Calculated properties

| formula | space group | case | method | remark | result |
|---|---|---|---|---|---|
| ZrAl3-type Pd₃Tl | I4/mmm | - | DFT (PBE) | doubtful | D(E) averaged from about 0.2 eV below to about 0.2 eV above EF 0.336 states/eV per atom |
| Cu₆AlSn | Pmm2 | uniaxial [001] strain of +3% | DFT (PBEsol) | - | D(E) averaged from about 0.2 eV below to about 0.2 eV above EF 0.276 states/eV per atom; E(ε) − E(0) 4.325 meV atom⁻¹; σ (uniaxial, tension positive) 3.431 GPa |
| Sr₂TiVO₆ | P4/mmm | (100) in-plane biaxial strain of +1.6%, no out-of-plane cell relaxation | DFT (PBE) | - | D(E) averaged from about 0.2 eV below to about 0.2 eV above EF 0.250 states/eV per atom; spin polarisation in the vicinity of the Fermi level 81.90 %; maximum atom-resolved spin moment 0.851 μB; E(ε) − E(0) 7.182 meV atom⁻¹; average in-plane normal stress (+ tensile, − compressive) 6.165 GPa |
| NiCo₂Si₆ | P3̄m1 | - | DFT-LDA | - | D(E) averaged from about 0.2 eV below to about 0.2 eV above EF 0.227 states/eV per atom |
| ThCr2Si2-type BaRh₂As₂ | - | uniaxial [100] strain of +2% | PW91 | - | D(E) averaged from about 0.2 eV below to about 0.2 eV above EF 0.811 states/eV per atom; E(ε) − E(0) 2.824 meV atom⁻¹; σ (uniaxial, tension positive) 1.837 GPa |
| HAsSe₃ | R3̄ | using the HAsS₃ cell parameters | r2SCAN meta-GGA | - | D(E) averaged from about 0.2 eV below to about 0.2 eV above EF 0.391 states/eV per atom |
| CaPb₃ | Pm3̄m | - | DFT (PBE) | doubtful: the k-mesh, or the interpolation on it, may be too coarse | D(E) averaged from about 0.2 eV below to about 0.2 eV above EF 0.506 states/eV per atom; average Fermi velocity 4.814 10⁵ m/s |
| L12 NbRu₃ | Pm3̄m | - | RPBE | - | D(E) averaged from about 0.2 eV below to about 0.2 eV above EF 1.175 states/eV per atom; average Fermi velocity 4.678 10⁵ m/s |
| Sn₂SbNbO₆ | P4/mmm | - | DFT (PBE) | - | D(E) averaged from about 0.2 eV below to about 0.2 eV above EF 0.222 states/eV per atom |
| Au₃In | Fm3̄m | - | TPSS | - | D(E) averaged from about 0.2 eV below to about 0.2 eV above EF 0.284 states/eV per atom; average Fermi velocity 13.46 10⁵ m/s |
| AgNiCu₂Al₄ | Pmmm | (001)-plane biaxial strain: +4.5% | DFT (PBE) | - | D(E) averaged from about 0.2 eV below to about 0.2 eV above EF 0.256 states/eV per atom; average in-plane normal stress (+ tensile, − compressive) 1.795 GPa |
| NiCu2Zn | P4/mmm | +1.6% biaxial strain in the (001) plane, other dimensions held | DFT (PBEsol) | - | D(E) averaged from about 0.2 eV below to about 0.2 eV above EF 0.284 states/eV per atom; average Fermi velocity 6.617 10⁵ m/s; E(ε) − E(0) 6.110 meV atom⁻¹; average in-plane normal stress (+ tensile, − compressive) 5.340 GPa |